DFT results

HSE03 run on Sn2Ge5 (P1) finished: density of electronic states g(E) within roughly 0.4 eV on either side of the Fermi level = 0.033 states/eV per atom
AM05 run on Ta5Se2, nanosheet finished: density of electronic states g(E) within roughly 0.4 eV on either side of the Fermi level = 0.646 states/eV per atom
HSE06+D3(BJ) run on ordered PtS0.75Te1.25 (P3m1), neutral Pt monovacancy (site 4 of 4), 36-atom cell finished: density of electronic states g(E) within roughly 0.4 eV on either side of the Fermi level = 0.287 states/eV per atom
GAM run on V7Ir (I4/mmm), neutral Ir-on-V antisite (site 1 of 3), 32-atom cell finished: density of electronic states g(E) within roughly 0.4 eV on either side of the Fermi level = 0.887 states/eV per atom
r2SCAN run on modified-fluorite ruthenium oxide, Sb-on-Ru substitution, 1 in 8 finished: density of electronic states g(E) within roughly 0.4 eV on either side of the Fermi level = 0.553 states/eV per atom
r2SCAN+SOC run on Bi3Ag2Au3 (P63/mcm), Cd-on-Ag substitution, 1 in 8 finished: density of electronic states g(E) within roughly 0.4 eV on either side of the Fermi level = 0.379 states/eV per atom
r2SCAN run on AlV3Zr2 (R-3m), neutral vanadium monovacancy, 24-atom cell finished: density of electronic states g(E) within roughly 0.4 eV on either side of the Fermi level = 1.274 states/eV per atom
HSE06 run on CdPt5P (P4/mmm), Ga-on-Cd substitution, 1 in 4 finished: density of electronic states g(E) within roughly 0.4 eV on either side of the Fermi level = 0.261 states/eV per atom
HSE06 run on NbTi3Zr2N6 (P3m1), neutral Nb-on-Ti antisite (site 3 of 3), 48-atom cell (remark: doubtful: the cells may differ in a second way, such as a distortion that only some of them made, so their differences needn't come from the stated change) finished: density of electronic states g(E) within roughly 0.4 eV on either side of the Fermi level = 0.304 states/eV per atom
AM05 run on CoYBN (P4/nmm) finished: density of electronic states g(E) within roughly 0.4 eV on either side of the Fermi level = 0.357 states/eV per atom
r2SCAN run on Hf5Si3 (P-31m) finished: density of electronic states g(E) within roughly 0.4 eV on either side of the Fermi level = 0.445 states/eV per atom
HSE06 run on RhVTa2 (P42/mmc), Sc-on-Ta substitution, 1 in 16 finished: density of electronic states g(E) within roughly 0.4 eV on either side of the Fermi level = 0.499 states/eV per atom
HSE06 run on Cu3AgSr2As4 (C222) finished: density of electronic states g(E) within roughly 0.4 eV on either side of the Fermi level = 0.244 states/eV per atom
r2SCAN run on AlCo2Si2 (P-3m1), Mo-on-Co substitution, 1 in 12 finished: density of electronic states g(E) within roughly 0.4 eV on either side of the Fermi level = 0.381 states/eV per atom
r2SCAN+SOC run on Sn2La9Mg (P4/mmm) finished: density of electronic states g(E) within roughly 0.4 eV on either side of the Fermi level = 1.228 states/eV per atom
SOGGA run on AlIn2Mg9 (P4/mmm) finished: density of electronic states g(E) within roughly 0.4 eV on either side of the Fermi level = 0.398 states/eV per atom